[hybrid DFT (HSE06)] Sr₃V₂O₈ [R3̄m], Br(O) (2-fold site), 1 in 16 (remark: doubtful: the cell's symmetry or starting geometry may have kept it from a lower structure): calculated widest gap near the Fermi level = 2.958 eV, calculated gap between filled and empty levels = 1.071 eV; vs experimental value: undoped Sr3V2O8 (rhombohedral, R-3m): optical gap 3.85 eV (fundamental absorption boundary, optical absorption)